First-principles data

Task: estimate the DFT (PBEsol) result for the Nb5V (110) surface [No. 12] (9.2 Å thick layer).
Answer: surface formation energy 2.63 J/m2

Q: What does DFT (PBEsol) give for the (100) surface of TbCuSb2 [P4/nmm] (8.6 Å film)?
A: The surface formation energy is 0.99 J/m2.

Q: What does HISS give for the Br7Mn2Rb3 (100) surface [No. 139] (7.9 Å thick layer) (remark: not the ground state; doubtful: it includes the strain energy of another functional's geometry)?
A: The surface formation energy is 0.15 J/m2.

Task: estimate the PET-OMat-S (machine-learned potential) result for the Au2BaSn2 (100) surface [No. 129] (7.1 Å thick layer).
Answer: surface formation energy 0.55 J/m2

Task: estimate the HISS result for the CdMgTe3Zn (010) surface [No. 44] (8.9 Å thick layer) (remark: doubtful: it includes the strain energy of another functional's geometry).
Answer: surface formation energy 0.31 J/m2

Task: estimate the r2SCAN meta-GGA result for the (11-20) surface of LiReO3 [R3c] (5.1 Å film).
Answer: surface formation energy 1.30 J/m2

Task: estimate the DFT (PBEsol) result for the FePt2W (100) surface [No. 139] (7.5 Å thick layer).
Answer: surface formation energy 2.81 J/m2

Task: estimate the DFT (PBEsol) result for the (100) surface of TiVGe [Pnma] (6.6 Å film) (remark: doubtful: the cells may be in different spin or electronic states, so their differences needn't come from the stated change).
Answer: surface formation energy 2.86 J/m2

Task: estimate the DFT-LDA result for the InPtSr (10-10) surface [No. 189] (19.7 Å thick layer) (remark: doubtful: it includes the strain energy of another functional's geometry).
Answer: surface formation energy 1.08 J/m2

Task: estimate the MACE-MPA-0 (machine-learned potential) result for the FeGeTa (010) surface [No. 62] (3.8 Å thick layer).
Answer: surface formation energy 1.85 J/m2

Task: estimate the HSE03 result for the (11-20) surface of BaSrPt [P3m1] (11.0 Å film) (remark: doubtful: it includes the strain energy of another functional's geometry).
Answer: surface formation energy 0.51 J/m2

Q: What does DFT-LDA give for the Au6In3Sb2 (010) surface [No. 14] (11.3 Å thick layer) (remark: doubtful: it includes the strain energy of another functional's geometry)?
A: The surface formation energy is 0.72 J/m2.

Q: What does HSE06 hybrid DFT give for the AsS2Y3 (11-20) surface [No. 164] (5.9 Å thick layer) (remark: doubtful: it includes the strain energy of another functional's geometry)?
A: The surface formation energy is 1.19 J/m2.

Q: What does SevenNet-l3i5 (machine-learned potential) give for the CsCu5Se3 (100) surface [No. 51] (14.9 Å thick layer)?
A: The surface formation energy is 0.27 J/m2.

Q: What does DFT (PBEsol) give for the Au2GaScZn2 (11-20) surface [No. 164] (6.7 Å thick layer)?
A: The surface formation energy is 1.12 J/m2.

Q: What does DFT (PBEsol) give for the HgIn4Se3 (010) surface [No. 31] (8.0 Å thick layer)?
A: The surface formation energy is 0.27 J/m2.

Q: What does r2SCAN meta-GGA give for the Ag3Au4La2 (001) surface [No. 69] (21.7 Å thick layer)?
A: The surface formation energy is 0.86 J/m2.

Task: estimate the DFT-LDA result for the ordered GaP0.4As0.4Sb0.2 (100) surface [No. 5] (8.9 Å thick layer) (remark: doubtful: it includes the strain energy of another functional's geometry).
Answer: surface formation energy 1.07 J/m2

Q: What does HSE06 hybrid DFT give for the MnRh3Zr4 (110) surface [No. 123] (11.4 Å thick layer) (remark: doubtful: it includes the strain energy of another functional's geometry)?
A: The surface formation energy is 1.08 J/m2.

Q: What does EAM (force field) give for the Au7Pd5 (100) surface [No. 12] (6.4 Å thick layer)?
A: The surface formation energy is 1.27 J/m2.

Q: What does HSEsol give for the Rh5W4Zn (101) surface [No. 123] (5.4 Å thick layer) (remark: doubtful: it includes the strain energy of another functional's geometry)?
A: The surface formation energy is 3.29 J/m2.

Task: estimate the r2SCAN meta-GGA result for the (0001) surface of Fe4Ni [R-3m] (10.0 Å film).
Answer: surface formation energy 2.49 J/m2

Q: What does DFT (PBEsol) give for the Ga2In4Sr3 (010) surface [No. 12] (4.9 Å thick layer)?
A: The surface formation energy is 0.76 J/m2.

Q: What does r2SCAN meta-GGA give for the PdSc2Zr (110) surface [No. 123] (11.6 Å thick layer)?
A: The surface formation energy is 1.35 J/m2.

Task: estimate the HISS+SOC result for the PdPt2Ti2 (100) surface [No. 127] (7.3 Å thick layer) (remark: doubtful: it includes the strain energy of another functional's geometry).
Answer: surface formation energy 2.50 J/m2

Task: estimate the MACE-MPA-0 (machine-learned potential) result for the Ge2PdSrZn (100) surface [No. 119] (4.3 Å thick layer).
Answer: surface formation energy 0.80 J/m2

Task: estimate the DFT (PBEsol) result for the MnP-type palladium monosilicide (110) surface (8.7 Å thick layer).
Answer: surface formation energy 1.58 J/m2

Task: estimate the r2SCAN+rVV10 result for the (10-10) surface of TiTaAl [P63/mmc] (3.9 Å film).
Answer: surface formation energy 2.66 J/m2

Q: What does HSE06 hybrid DFT give for the AlCaPt (100) surface [No. 129] (6.3 Å thick layer) (remark: doubtful: it includes the strain energy of another functional's geometry)?
A: The surface formation energy is 1.05 J/m2.

Q: What does r2SCAN+rVV10 give for the Hf6N5 (110) surface [No. 12] (4.6 Å thick layer) (remark: doubtful: it includes the strain energy of another functional's geometry)?
A: The surface formation energy is 2.60 J/m2.

Q: What does DFT-LDA give for the BaPdS2 (110) surface [No. 63] (5.7 Å thick layer) (remark: doubtful: it includes the strain energy of another functional's geometry)?
A: The surface formation energy is 0.45 J/m2.

Q: What does DFT-LDA give for the Cr2Pt8V (001) surface [No. 71] (17.3 Å thick layer) (remark: doubtful: it includes the strain energy of another functional's geometry)?
A: The surface formation energy is 2.66 J/m2.